{"compound": "HfF4(100)", "system": "reaction Hf* + 4 F* + 3 HBr(g) → Hf vacancy + HfFBr3(g) + 3 HF(g) at a top Hf atom (originally bonded to 6 F), 1.52 nm² cell", "method": "ωB97M-V//r2SCAN+rVV10", "remark": "r2SCAN+rVV10 missed its lab check on which materials etch", "ΔE_rxn per atom removed (overall reaction) [eV]": 4.25}
{"compound": "alpha-AlF3 (01-12), 5-fold coordinated site", "system": "reaction Al* + 3 F* + 3 HCOOH(g) → Al vacancy + Al(HCOO)3(g) + 3 HF(g) at a top Al atom (originally bonded to 5 F), lateral cell area of 1.92 nm²", "method": "ωB97M-V//r2SCAN+rVV10", "remark": "r2SCAN+rVV10 missed its lab check on which materials etch", "ΔE_rxn per atom removed (overall reaction) [eV]": 5.28}
{"compound": "F-covered amorphous HfO2 (6.7 F atoms/nm²)", "system": "reaction Hf* + 4 F* + 2 HCOOH(g) → Hf vacancy + HfF2(HCOO)2(g) + 2 HF(g) at a top Hf atom (originally bonded to 5 F and 1 O), lateral cell area of 1.19 nm²", "method": "rev-vdW-DF2//r2SCAN+rVV10", "remark": "r2SCAN+rVV10 missed its lab check on which materials etch; one patch of a glass that a learned potential made; the surface is metastable, as it has a lower form", "ΔE_rxn per atom removed (overall reaction) [eV]": 3.85}
{"compound": "(10-14) facet of CoCl2", "system": "reaction Co* + 2 Cl* + CH3OH(g) → Co vacancy + CoCl(OCH3)(g) + HCl(g) at a top Co atom (originally bonded to 5 Cl), lateral cell area of 1.49 nm²", "method": "HSE06-D3(BJ)//r2SCAN+rVV10", "remark": "r2SCAN+rVV10 missed its lab check on which materials etch", "ΔE_rxn per atom removed (overall reaction) [eV]": 3.79}
{"compound": "HfF4(100)", "system": "reaction Hf* + 4 F* + 2 CH3SH(g) → Hf vacancy + HfF2(SCH3)2(g) + 2 HF(g) at a top Hf atom (originally bonded to 6 F), 1.52 nm² cell", "method": "ωB97M-V//r2SCAN+rVV10", "remark": "r2SCAN+rVV10 missed its lab check on which materials etch", "ΔE_rxn per atom removed (overall reaction) [eV]": 5.56}
{"compound": "F-covered amorphous Al2O3 (7.2 F atoms/nm²)", "system": "reaction Al* + 3 F* + 3 Zn(C2H5)2(g) → Al vacancy + Al(C2H5)3(g) + 3 ZnF(C2H5)(g) at a top Al atom (originally bonded to 2 O and 2 F), lateral cell area of 1.11 nm²", "method": "rev-vdW-DF2//r2SCAN+rVV10", "remark": "r2SCAN+rVV10 missed its lab check on which materials etch; one patch of a glass that a learned potential made; the surface is metastable, as it has a lower form", "ΔE_rxn per atom removed (overall reaction) [eV]": 4.95}
{"compound": "(10-14) facet of NiCl2", "system": "reaction Ni* + 2 Cl* + Hdmae(g) → Ni vacancy + NiCl(dmae)(g) + HCl(g) (dmae = 2-dimethylaminoethoxide) at a top Ni atom (originally bonded to 5 Cl), lateral cell area of 1.44 nm²", "method": "RPBE//r2SCAN+rVV10", "remark": "r2SCAN+rVV10 missed its lab check on which materials etch", "ΔE_rxn per atom removed (overall reaction) [eV]": 1.40}
{"compound": "β-ZrF4(-111)", "system": "reaction Zr* + 4 F* + 3 SiBr4(g) → Zr vacancy + ZrFBr3(g) + 3 SiFBr3(g) at a top Zr atom (originally bonded to 6 F), 1.80 nm² cell", "method": "ωB97M-V//r2SCAN+rVV10", "remark": "r2SCAN+rVV10 missed its lab check on which materials etch", "ΔE_rxn per atom removed (overall reaction) [eV]": 1.78}
{"compound": "(110) facet of NiF2", "system": "reaction Ni* + 2 F* + 2 Hacac(g) → Ni vacancy + Ni(acac)2(g) + 2 HF(g) at a top Ni atom (originally bonded to 5 F), lateral cell area of 1.20 nm²", "method": "rev-vdW-DF2//r2SCAN+rVV10", "remark": "r2SCAN+rVV10 missed its lab check on which materials etch; another spin state is close in energy", "ΔE_rxn per atom removed (overall reaction) [eV]": 2.07}
{"compound": "bulk GaF3", "space_group": "R-3c", "system": "etch reaction GaF3(s) + TMEDA(g) → GaF3(TMEDA)(g) (TMEDA = tetramethylethylenediamine)", "method": "HSE06-D3(BJ)//r2SCAN+rVV10", "remark": "only r2SCAN+rVV10 has a lab check's verdict", "ΔE_rxn per atom removed (overall reaction) [eV]": 0.43}
{"compound": "fluorinated m-ZrO2(-111) with 18.0 F/nm²", "system": "reaction Zr* + 4 F* + 2 NH3(g) → Zr vacancy + ZrF4(NH3)2(g) at a top Zr atom (originally bonded to already come out onto the surface, 6.4 Å from its site, and has 6 F), rebuilt surface structure, A_cell = 1.33 nm²", "method": "rev-vdW-DF2//r2SCAN+rVV10", "remark": "not checked against measurements; the surface has many rebuilt forms, and lower ones may exist; the surface is metastable, as it has a lower form", "ΔE_rxn per atom removed (overall reaction) [eV]": 0.33}
{"compound": "clean In2O3(111), bixbyite (D5_3) structure", "system": "reaction In* + 3 HCl(g) + 2 CH3CN(g) → In vacancy holding 3 H + InCl3(CH3CN)2(g) at a top In atom (originally bonded to 5 O), lateral cell area of 1.78 nm²", "method": "ωB97M-V//r2SCAN+rVV10", "remark": "not checked against measurements", "ΔE_rxn per atom removed (overall reaction) [eV]": -2.76}
{"compound": "(0001) facet of LaF3", "system": "reaction La* + 3 F* + 2 SiH4(g) → La vacancy + LaH2F(g) + 2 SiH3F(g) at a top La atom (originally bonded to 9 F), lateral cell area of 1.33 nm²", "method": "r2SCAN+rVV10", "remark": "this method missed its lab check on which materials etch", "ΔE_rxn per atom removed (overall reaction) [eV]": 9.06}
{"compound": "(111) facet of SrF2", "system": "reaction Sr* + 2 F* + 2 Sn(acac)2(g) → Sr vacancy + Sr(acac)2(g) + 2 SnF(acac)(g) at a top Sr atom (originally bonded to 7 F), lateral cell area of 1.29 nm²", "method": "HSE06-D3(BJ)//r2SCAN+rVV10", "remark": "r2SCAN+rVV10 missed its lab check on which materials etch", "ΔE_rxn per atom removed (overall reaction) [eV]": 5.11}
{"compound": "fluorinated wurtzite ZnO(10-10), with 11.9 F per nm²", "system": "reaction Zn* + 2 F* + Sn(acac)2(g) → Zn vacancy + ZnF(acac)(g) + SnF(acac)(g) at a top Zn atom (originally bonded to 4 F and 1 O), 1.34 nm² cell", "method": "r2SCAN+rVV10", "remark": "this method missed its lab check on which materials etch; the surface is metastable, as it has a lower form", "ΔE_rxn per atom removed (overall reaction) [eV]": 1.99}
{"compound": "(01-12) facet of InF3", "system": "reaction In* + 3 F* + 3 HCl(g) → In vacancy + InCl3(g) + 3 HF(g) at a top In atom (originally bonded to 6 F), lateral cell area of 1.17 nm²", "method": "RPBE//r2SCAN+rVV10", "remark": "r2SCAN+rVV10 missed its lab check on which materials etch", "ΔE_rxn per atom removed (overall reaction) [eV]": 1.65}
{"compound": "fluorinated β-Ga2O3(010) with 11.6×10¹⁴ F/cm²", "system": "reaction Ga* + 3 F* + 3 SiBr4(g) → Ga vacancy + GaBr3(g) + 3 SiFBr3(g) at a top Ga atom (originally bonded to 3 F and 2 O), lateral cell area of 1.37 nm²", "method": "r2SCAN+rVV10", "remark": "this method missed its lab check on which materials etch; the surface is metastable, as it has a lower form", "ΔE_rxn per atom removed (overall reaction) [eV]": 1.76}
{"compound": "solid SnF4", "space_group": "I4/mmm", "system": "etch reaction SnF4(s) + PMe3(g) → SnF4(PMe3)(g)", "method": "r2SCAN+rVV10", "ΔE_rxn per atom removed (overall reaction) [eV]": 0.54}
{"compound": "(110) facet of CuCl", "system": "reaction Cu* + Cl* + 2 CNCH3(g) → Cu vacancy + CuCl(CNCH3)2(g) at a top Cu atom (originally bonded to 3 Cl), lateral cell area of 1.60 nm²", "method": "ωB97M-V//r2SCAN+rVV10", "remark": "not checked against measurements; the whole slab distorted, so it may not be the real surface", "ΔE_rxn per atom removed (overall reaction) [eV]": 0.52}
{"compound": "amorphous AlOF", "system": "reaction Al* + 3 F* + 2 Hacac(g) → Al vacancy + AlF(acac)2(g) + 2 HF(g) at a top Al atom (originally bonded to 4 F and 2 O), in a rebuilt form of the surface, 1.39 nm² cell", "method": "RPBE//r2SCAN+rVV10", "remark": "r2SCAN+rVV10 missed its lab check on which materials etch; one site of one small amorphous model", "ΔE_rxn per atom removed (overall reaction) [eV]": 2.53}
{"compound": "bulk ZnCl2", "space_group": "Pna21", "system": "etch reaction ZnCl2(s) + pyridine(g) → ZnCl2(py)(g) (py = pyridine)", "method": "ωB97M-V//r2SCAN+rVV10", "remark": "only r2SCAN+rVV10 has a lab check's verdict", "ΔE_rxn per atom removed (overall reaction) [eV]": 0.41}
{"compound": "ScF3(100) at its fivefold site", "system": "reaction Sc* + 3 F* + 3 SiCl4(g) → Sc vacancy + ScCl3(g) + 3 SiFCl3(g) at a top Sc atom (originally bonded to 5 F), 1.62 nm² cell", "method": "HSE06-D3(BJ)//r2SCAN+rVV10", "remark": "r2SCAN+rVV10 missed its lab check on which materials etch; the vacancy's form may be peculiar to r2SCAN+rVV10", "ΔE_rxn per atom removed (overall reaction) [eV]": 4.75}
{"compound": "Cu(111) with an adatom", "system": "reaction Cu* + 2 HCl(g) + N2H4(g) → CuCl2(N2H4)(g) + H2(g) at the added Cu atom (originally bonded to 3 Cu), lateral cell area of 1.37 nm²", "method": "r2SCAN+rVV10", "remark": "not checked against measurements", "ΔE_rxn per atom removed (overall reaction) [eV]": -0.99}
{"compound": "fluorinated (110) surface of rutile SnO2 bearing 9.3 F atoms per nm²", "system": "reaction Sn* + 4 F* + CH3OH(g) → Sn vacancy + SnF3(OCH3)(g) + HF(g) at a top Sn atom (originally bonded to 5 O and 1 F), lateral cell area of 1.29 nm²", "method": "RPBE//r2SCAN+rVV10", "remark": "r2SCAN+rVV10 missed its lab check on which materials etch; its electronic state is in doubt; sensitive to the slab's thickness", "ΔE_rxn per atom removed (overall reaction) [eV]": 2.93}